{"compound": "FeCo₂Pt₄Ni", "space_group": "No. 10", "system": "-0.5% isotropic strain within the (100) plane", "method": "DFT (PBEsol)", "N(E) within ~0.2 eV of E_F [states/eV per atom]": 1.139, "spin polarisation near the Fermi level [%]": -55.94, "maximum site-projected spin moment [Bohr magnetons]": 2.850, "energy relative to the unstrained structure [meV atom⁻¹]": 0.879, "mean biaxial stress (tension positive) [GPa]": -2.121}
{"compound": "PtGe", "space_group": "P63/mmc", "method": "OFR2", "N(E) within ~0.2 eV of E_F [states/eV per atom]": 0.435, "average v_F [10⁵ m/s]": 7.841}
{"compound": "1T-hafnium ditelluride", "space_group": "No. 164", "method": "r²SCAN+D3(BJ)", "N(E) within ~0.2 eV of E_F [states/eV per atom]": 0.158, "average v_F [10⁵ m/s]": 3.666, "VRH shear modulus G [GPa]": 20.52, "Hill-averaged Young's modulus [GPa]": 48.82, "second-order elastic constant C11 [GPa]": 81.63, "second-order elastic constant C12 [GPa]": 14.88}
{"compound": "Re2SiGe", "space_group": "P21", "method": "r²SCAN+SOC", "N(E) within ~0.2 eV of E_F [states/eV per atom]": 0.688}
{"compound": "AgCu₄Sn", "space_group": "No. 216", "method": "r2SCAN meta-GGA", "N(E) within ~0.2 eV of E_F [states/eV per atom]": 0.378}
{"compound": "body-centered cubic tin", "system": "external pressure of 4.5 GPa", "method": "HSE06 hybrid DFT", "N(E) within ~0.2 eV of E_F [states/eV per atom]": 0.478, "average v_F [10⁵ m/s]": 17.82}
{"compound": "CoPt₇", "space_group": "No. 225", "method": "r²SCAN+SOC", "remark": "doubtful: the run may have ended in a false, metastable or unconverged electronic or spin state", "N(E) within ~0.2 eV of E_F [states/eV per atom]": 1.250, "maximum site-projected spin moment [Bohr magnetons]": 2.262, "maximum magnitude of the site-projected orbital moment [Bohr magnetons]": 0.069}
{"compound": "CoPdSi", "space_group": "No. 194", "method": "DFT-LDA", "N(E) within ~0.2 eV of E_F [states/eV per atom]": 0.570}
{"compound": "Hg₂Pt₂Ga", "space_group": "No. 15", "method": "vdW-DF2", "N(E) within ~0.2 eV of E_F [states/eV per atom]": 0.323}
{"compound": "VSCl", "space_group": "No. 12", "system": "uniaxial strain ε = -0.8% along [010]", "method": "r²SCAN+D3(BJ)", "remark": "doubtful: the average over energy may be far from the value at the Fermi level itself, and can even change the other way", "N(E) within ~0.2 eV of E_F [states/eV per atom]": 0.574}
{"compound": "ScTe", "space_group": "P63/mmc", "system": "+2% biaxial strain in the (0001) plane, other dimensions held", "method": "LDA (VWN)", "N(E) within ~0.2 eV of E_F [states/eV per atom]": 0.669}
{"compound": "Ti₂ReIr₂CoAl₂", "space_group": "No. 115", "method": "r2SCAN meta-GGA", "N(E) within ~0.2 eV of E_F [states/eV per atom]": 0.372, "spin polarisation near the Fermi level [%]": 16.71, "VRH shear modulus G [GPa]": 116.7, "Hill-averaged Young's modulus [GPa]": 298.2, "second-order elastic constant C11 [GPa]": 396.3, "second-order elastic constant C12 [GPa]": 111.5}
{"compound": "PtNi₂Cu₃", "space_group": "No. 38", "system": "+3.38% [001]/[100] shear strain", "method": "r2SCAN meta-GGA", "N(E) within ~0.2 eV of E_F [states/eV per atom]": 0.655, "energy relative to the unstrained structure [meV atom⁻¹]": 1.660, "τ [GPa]": 1.300}
{"compound": "WCo₅", "space_group": "No. 38", "system": "in the WIr₅ lattice", "method": "DFT (PBEsol)", "N(E) within ~0.2 eV of E_F [states/eV per atom]": 1.328, "spin polarisation near the Fermi level [%]": -44.10, "maximum site-projected spin moment [Bohr magnetons]": 1.859}
{"compound": "MnAl₆Ga₂", "space_group": "No. 189", "method": "LDA (VWN)", "N(E) within ~0.2 eV of E_F [states/eV per atom]": 0.347}
{"compound": "barium bismuthate", "space_group": "No. 221", "method": "HSE06 hybrid DFT", "N(E) within ~0.2 eV of E_F [states/eV per atom]": 0.133, "VRH shear modulus G [GPa]": 65.32, "Hill-averaged Young's modulus [GPa]": 166.6, "second-order elastic constant C11 [GPa]": 237.7, "second-order elastic constant C12 [GPa]": 66.64, "second-order elastic constant C44 [GPa]": 54.48}
{"compound": "Ta2WSiC4", "space_group": "P3m1", "system": "+0.75% biaxial strain in the (0001) plane", "method": "r2SCAN meta-GGA", "N(E) within ~0.2 eV of E_F [states/eV per atom]": 0.463, "energy relative to the unstrained structure [meV atom⁻¹]": 1.502, "mean biaxial stress (tension positive) [GPa]": 2.446}
{"compound": "TiTaNiGa₅", "space_group": "No. 123", "system": "in the TiTaNiAl₅ lattice", "method": "TM", "N(E) within ~0.2 eV of E_F [states/eV per atom]": 0.646, "spin polarisation near the Fermi level [%]": -0.26, "maximum site-projected spin moment [Bohr magnetons]": 0.506}
{"compound": "ZrTiSe₃Te", "space_group": "No. 8", "system": "external pressure of 3 GPa", "method": "rev-vdW-DF2", "N(E) within ~0.2 eV of E_F [states/eV per atom]": 0.276}
{"compound": "Co₅GaAs", "space_group": "No. 123", "method": "AM05+SOC", "N(E) within ~0.2 eV of E_F [states/eV per atom]": 1.218, "maximum site-projected spin moment [Bohr magnetons]": 1.615, "maximum magnitude of the site-projected orbital moment [Bohr magnetons]": 0.068}
{"compound": "Cs₂NbBr₄I₂", "space_group": "No. 139", "system": "in the Rb₂NbBr₄I₂ lattice", "method": "SOGGA", "N(E) within ~0.2 eV of E_F [states/eV per atom]": 0.949}
{"compound": "Co₃Cu₃Sn₂", "space_group": "No. 47", "system": "uniaxial strain ε = -1% along [010]", "method": "DFT (PBEsol)", "N(E) within ~0.2 eV of E_F [states/eV per atom]": 0.934, "spin polarisation near the Fermi level [%]": -43.35, "maximum site-projected spin moment [Bohr magnetons]": 0.753, "energy relative to the unstrained structure [meV atom⁻¹]": 0.316, "uniaxial stress (tension positive) [GPa]": -0.976}
{"compound": "In2Al2PAs3", "space_group": "Cmmm", "system": "at 8 GPa", "method": "HSE06 hybrid DFT", "N(E) within ~0.2 eV of E_F [states/eV per atom]": 0.350}
{"compound": "Pd3Cd", "space_group": "P63/mmc", "method": "LDA+SOC", "N(E) within ~0.2 eV of E_F [states/eV per atom]": 1.028}